{"formula": "Ta7Cr6", "sg": "R-3m", "xc": "r2SCAN", "ΔEf [eV atom⁻¹]": 0.08}
{"formula": "Pd5AuZn6", "sg": "Cmmm", "xc": "r2SCAN", "ΔEf [eV atom⁻¹]": -0.53}
{"formula": "Ag4AuSb", "sg": "Pm", "xc": "r2SCAN", "ΔEf [eV atom⁻¹]": 0.05}
{"formula": "HgNO3", "sg": "P21", "xc": "r²SCAN+rVV10", "ΔEf [eV atom⁻¹]": -0.38}